amorphous HfO2 with 6.7 F per nm², surface F atom (bonded to Hf; accepting an H bond from O; 1.5 Å below the adsorbate-free surface's top heavy atom) beside intact adsorbed acetic acid, coverage 0.84 per nm² by PBEsol ΔSCF on r²SCAN+rVV10 geometries (remark: its lab check passed, but had no case like this; one small patch, and a learned potential made the glass; the surface is metastable, as it has a lower form; at best metastable, as a reacted form is lower; a bond of the surface opens) => F 1s core-level binding energy (CLBE, from the surface's pre-adsorption vacuum level, aligned to one measured peak) 690.93 eV